Computed values

bare Ru(10-10) surface, reaction HfCl4 → HfCl3* + Cl* at a full inhibitor layer of (dimethylamino)trimethylsilane (bound by SiMe3(NMe2) → SiC5H14N* + ½ H2; 2.2 per nm²), surface cell area 0.92 nm² by r2SCAN+rVV10 (remark: r2SCAN+rVV10's magnetism here may be an artefact) => r‡(Hf–Cl) for the reacting atoms 3.44 angstrom, r‡(Hf–Ru) for the reacting atoms 2.64 angstrom, r‡(Cl–Ru) for the reacting atoms 2.43 angstrom
W(110), with half a layer of O in threefold hollows (2×1), reaction HfCl4 → HfCl3* + Cl* at a full inhibitor layer of aniline (bound by aniline → C6H6N* + ½ H2; 3.5 per nm²), 1.70 nm² cell by r2SCAN+rVV10 => r‡(Hf–Cl) for the reacting atoms 3.04 angstrom, r‡(Hf–O) for the reacting atoms 2.04 angstrom, r‡(Cl–W) for the reacting atoms 2.53 angstrom
bare Ir(111), reaction HfCl4 → HfCl3* + Cl* at a full inhibitor layer of (dimethylamino)trimethylsilane (bound by SiMe3(NMe2) → SiC5H14N* + ½ H2; 1.9 per nm²), 1.59 nm² cell by r2SCAN+rVV10 (remark: the inhibitors move aside, over an unknown barrier) => r‡(Hf–Cl) for the reacting atoms 3.39 angstrom
bare Cu(111), reaction HfCl4 → HfCl3* + Cl* at a full inhibitor layer of 1-hexene (bound by BuCHCH2 → C6H11* + ½ H2; 2.7 per nm²), 1.48 nm² cell by r2SCAN+rVV10 (remark: the inhibitors move aside, over an unknown barrier) => r‡(Hf–Cl) for the reacting atoms 3.18 angstrom, r‡(Hf–Cu) for the reacting atoms 3.17 angstrom, r‡(Cl–Cu) for the reacting atoms 2.42 angstrom
bare Ta(110) surface, reaction HfCl4 → HfCl3* + Cl* at a full inhibitor layer of aniline (bound by aniline → C6H6N* + ½ H2; 2.4 per nm²), less one molecule per cell,, surface cell area 1.23 nm² by r2SCAN+rVV10 => r‡(Hf–Cl) for the reacting atoms 3.65 angstrom, r‡(Hf–Ta) for the reacting atoms 3.73 angstrom, r‡(Cl–Ta) for the reacting atoms 2.42 angstrom